DFT results

PBEsol+SOC gives NiZnSb (space group F-43m) a T_c using a Morel–Anderson pseudopotential μ* of 0.10 of 0.00 K and a T_c using a Morel–Anderson pseudopotential μ* of 0.16 of 0.00 K.
r²SCAN gives W (space group Im-3m) a T_c using a Morel–Anderson pseudopotential μ* of 0.10 of 0.00 K and a T_c using a Morel–Anderson pseudopotential μ* of 0.16 of 0.00 K.
r²SCAN gives orthorhombic platinum monogermanide a T_c using a Morel–Anderson pseudopotential μ* of 0.10 of 0.27 K and a T_c using a Morel–Anderson pseudopotential μ* of 0.16 of 0.00 K.
r²SCAN gives molybdenum diarsenide (MoAs2) (space group #12) a T_c using a Morel–Anderson pseudopotential μ* of 0.10 of 1.4 K and a T_c using a Morel–Anderson pseudopotential μ* of 0.16 of 0.26 K.
r²SCAN predicts that Au5K (space group #191) has a T_c using a Morel–Anderson pseudopotential μ* of 0.10 of 0.00 K and a T_c using a Morel–Anderson pseudopotential μ* of 0.16 of 0.00 K.
r²SCAN predicts that La5AsTe4 (space group #139) has a T_c using a Morel–Anderson pseudopotential μ* of 0.10 of 0.26 K and a T_c using a Morel–Anderson pseudopotential μ* of 0.16 of 0.00 K.
r²SCAN gives Pd5AgP (space group P4/mmm) a T_c using a Morel–Anderson pseudopotential μ* of 0.10 of 0.00 K and a T_c using a Morel–Anderson pseudopotential μ* of 0.16 of 0.00 K.
PBEsol+SOC predicts that BaAuGa (space group P213) has a T_c using a Morel–Anderson pseudopotential μ* of 0.10 of 0.00 K and a T_c using a Morel–Anderson pseudopotential μ* of 0.16 of 0.00 K.
PBEsol+SOC gives Ta3SnS6 (space group #193) a T_c using a Morel–Anderson pseudopotential μ* of 0.10 of 0.00 K and a T_c using a Morel–Anderson pseudopotential μ* of 0.16 of 0.00 K.
r²SCAN predicts that ZnPt2PdSc4 (space group #166) has a T_c using a Morel–Anderson pseudopotential μ* of 0.10 of 1.4 K and a T_c using a Morel–Anderson pseudopotential μ* of 0.16 of 0.55 K.
PBEsol+SOC predicts that Al2IrRh (space group #225) has a T_c using a Morel–Anderson pseudopotential μ* of 0.10 of 0.00 K and a T_c using a Morel–Anderson pseudopotential μ* of 0.16 of 0.00 K.
r²SCAN predicts that NiHf6Sb2 (space group #189) has a T_c using a Morel–Anderson pseudopotential μ* of 0.10 of 0.28 K and a T_c using a Morel–Anderson pseudopotential μ* of 0.16 of 0.00 K.
PBEsol+SOC gives HfY2N3 (space group #71) a T_c using a Morel–Anderson pseudopotential μ* of 0.10 of 0.92 K and a T_c using a Morel–Anderson pseudopotential μ* of 0.16 of 0.00 K.
r²SCAN gives RhLaCa2 (space group #63) a T_c using a Morel–Anderson pseudopotential μ* of 0.10 of 0.00 K and a T_c using a Morel–Anderson pseudopotential μ* of 0.16 of 0.00 K.
r²SCAN predicts that AlNi2Si (space group #194) has a T_c using a Morel–Anderson pseudopotential μ* of 0.10 of 0.00 K and a T_c using a Morel–Anderson pseudopotential μ* of 0.16 of 0.00 K.
r²SCAN gives ZnPd5Se (space group #123) a T_c using a Morel–Anderson pseudopotential μ* of 0.10 of 0.00 K and a T_c using a Morel–Anderson pseudopotential μ* of 0.16 of 0.00 K.
r²SCAN predicts that Zn2Pd7Ca3 (space group #166) has a T_c using a Morel–Anderson pseudopotential μ* of 0.10 of 0.00 K and a T_c using a Morel–Anderson pseudopotential μ* of 0.16 of 0.00 K.
r²SCAN predicts that Sc5AsS4 (space group #71) has a T_c using a Morel–Anderson pseudopotential μ* of 0.10 of 5.1 K and a T_c using a Morel–Anderson pseudopotential μ* of 0.16 of 2.3 K.
r²SCAN predicts that AlY3C3 (space group #51) has a T_c using a Morel–Anderson pseudopotential μ* of 0.10 of 0.41 K and a T_c using a Morel–Anderson pseudopotential μ* of 0.16 of 0.00 K.
PBEsol+SOC predicts that ε-Ag3Sn (space group Pmmn) has a T_c using a Morel–Anderson pseudopotential μ* of 0.10 of 0.00 K and a T_c using a Morel–Anderson pseudopotential μ* of 0.16 of 0.00 K.
PBEsol+SOC predicts that C14 Laves phase Tc2Th has a T_c using a Morel–Anderson pseudopotential μ* of 0.10 of 3.3 K and a T_c using a Morel–Anderson pseudopotential μ* of 0.16 of 1.5 K.
PBEsol+SOC predicts that TlTh2 (space group #140) has a T_c using a Morel–Anderson pseudopotential μ* of 0.10 of 0.36 K and a T_c using a Morel–Anderson pseudopotential μ* of 0.16 of 0.00 K.
r²SCAN gives In3Pt2PdY3 (space group #189) a T_c using a Morel–Anderson pseudopotential μ* of 0.10 of 3.9 K and a T_c using a Morel–Anderson pseudopotential μ* of 0.16 of 1.9 K.
r²SCAN gives CoAl6Ge2 (space group P-62m) a T_c using a Morel–Anderson pseudopotential μ* of 0.10 of 0.18 K and a T_c using a Morel–Anderson pseudopotential μ* of 0.16 of 0.00 K.
PBEsol gives Ti5As3 (space group #62) a T_c using a Morel–Anderson pseudopotential μ* of 0.10 of 4.6 K and a T_c using a Morel–Anderson pseudopotential μ* of 0.16 of 2.0 K.
r²SCAN gives ScNiZn (space group Cmcm) a T_c using a Morel–Anderson pseudopotential μ* of 0.10 of 0.40 K and a T_c using a Morel–Anderson pseudopotential μ* of 0.16 of 0.00 K.
r²SCAN predicts that V3Ta2Si (space group #194) has a T_c using a Morel–Anderson pseudopotential μ* of 0.10 of 12 K and a T_c using a Morel–Anderson pseudopotential μ* of 0.16 of 7.0 K.
PBEsol+SOC gives L21 GaHfNi2 a T_c using a Morel–Anderson pseudopotential μ* of 0.10 of 5.2 K and a T_c using a Morel–Anderson pseudopotential μ* of 0.16 of 3.2 K.
PBEsol+SOC predicts that vulcanite copper monotelluride has a T_c using a Morel–Anderson pseudopotential μ* of 0.10 of 1.0 K and a T_c using a Morel–Anderson pseudopotential μ* of 0.16 of 0.36 K.
r²SCAN gives Zr8N5 (space group #115) a T_c using a Morel–Anderson pseudopotential μ* of 0.10 of 1.0 K and a T_c using a Morel–Anderson pseudopotential μ* of 0.16 of 0.14 K.
r²SCAN predicts that cubic Laves phase LaAl2 (space group Fd-3m) has a T_c using a Morel–Anderson pseudopotential μ* of 0.10 of 4.5 K and a T_c using a Morel–Anderson pseudopotential μ* of 0.16 of 2.1 K.
PBEsol+SOC predicts that Sn4Ni3 (space group #166) has a T_c using a Morel–Anderson pseudopotential μ* of 0.10 of 0.00 K and a T_c using a Morel–Anderson pseudopotential μ* of 0.16 of 0.00 K.